CaZn2(BO3)2 (space group P-3) by r²SCAN + SOC -> SOC-induced valence-band spin splitting 0.00 meV, valence-band spin-splitting constant 0.00 eV Å, spin-splitting energy ΔE (CB) 0.00 meV, spin-splitting parameter α of the conduction band 0.00 eV Å
germanium(IV) oxide (space group C2, no. 5) by r²SCAN + SOC -> SOC-induced valence-band spin splitting 0.00 meV, spin-splitting energy ΔE (CB) 0.00 meV
Th2N2Te (space group I4/mmm, no. 139) by r²SCAN + SOC -> SOC-induced valence-band spin splitting 0.00 meV, valence-band spin-splitting constant 0.00 eV Å, spin-splitting energy ΔE (CB) 0.00 meV, spin-splitting parameter α of the conduction band 0.00 eV Å
lanthanum orthoarsenate (space group I41/a, no. 88) by r²SCAN + SOC -> SOC-induced valence-band spin splitting 0.00 meV, valence-band spin-splitting constant 0.00 eV Å, spin-splitting energy ΔE (CB) 0.00 meV, spin-splitting parameter α of the conduction band 0.00 eV Å
MoSb2O6 (space group P-1, no. 2) by r²SCAN + SOC -> SOC-induced valence-band spin splitting 0.00 meV, valence-band spin-splitting constant 0.00 eV Å, spin-splitting energy ΔE (CB) 0.00 meV, spin-splitting parameter α of the conduction band 0.00 eV Å
La2AcGaN4 (space group Cmcm) by r²SCAN + SOC -> SOC-induced valence-band spin splitting 0.00 meV, valence-band spin-splitting constant 0.00 eV Å, spin-splitting energy ΔE (CB) 0.00 meV, spin-splitting parameter α of the conduction band 0.00 eV Å
Rb2(N3)Br (space group P4/mbm) by r²SCAN + SOC -> SOC-induced valence-band spin splitting 0.00 meV, valence-band spin-splitting constant 0.00 eV Å, spin-splitting energy ΔE (CB) 0.00 meV, spin-splitting parameter α of the conduction band 0.00 eV Å
InNaTeS (space group Cc, no. 9) by r²SCAN + SOC -> SOC-induced valence-band spin splitting 15 meV, valence-band spin-splitting constant 0.38 eV Å, spin-splitting energy ΔE (CB) 8 meV, spin-splitting parameter α of the conduction band 0.36 eV Å
AgTlB2Cl8 (space group R-3, no. 148) by r²SCAN + SOC -> SOC-induced valence-band spin splitting 0.00 meV, valence-band spin-splitting constant 0.00 eV Å, spin-splitting energy ΔE (CB) 0.00 meV, spin-splitting parameter α of the conduction band 0.00 eV Å
ReBa2TlO6 (space group R-3, no. 148) by r²SCAN + SOC -> SOC-induced valence-band spin splitting 0.00 meV, valence-band spin-splitting constant 0.00 eV Å, spin-splitting energy ΔE (CB) 0.00 meV, spin-splitting parameter α of the conduction band 0.00 eV Å
PaHTeSe (space group R3m, no. 160) by r²SCAN + SOC -> SOC-induced valence-band spin splitting 210 meV, spin-splitting energy ΔE (CB) 94 meV
CuSrSF (space group P4/nmm, no. 129) by r²SCAN + SOC -> SOC-induced valence-band spin splitting 0.00 meV, valence-band spin-splitting constant 0.00 eV Å, spin-splitting energy ΔE (CB) 0.00 meV, spin-splitting parameter α of the conduction band 0.00 eV Å
Tl2HfBr5Cl (space group I4mm) by r²SCAN + SOC -> SOC-induced valence-band spin splitting 0.00 meV, conduction-band spin-orbit splitting ΔSO 0.16 eV, spin-splitting energy ΔE (CB) 0.00 meV
SrPoB2O6 (space group R-3, no. 148) by r²SCAN + SOC -> SOC-induced valence-band spin splitting 0.00 meV, valence-band spin-splitting constant 0.00 eV Å, spin-splitting energy ΔE (CB) 0.00 meV, spin-splitting parameter α of the conduction band 0.00 eV Å
ZnHg2PbF8 (space group P2/m, no. 10) by r²SCAN + SOC -> SOC-induced valence-band spin splitting 0.00 meV, valence-band spin-splitting constant 0.00 eV Å, spin-splitting energy ΔE (CB) 0.00 meV, spin-splitting parameter α of the conduction band 0.00 eV Å
Ta4ThO12 (space group I4/mmm, no. 139) by r²SCAN + SOC -> SOC-induced valence-band spin splitting 0.00 meV, valence-band spin-splitting constant 0.00 eV Å, spin-splitting energy ΔE (CB) 0.00 meV, spin-splitting parameter α of the conduction band 0.00 eV Å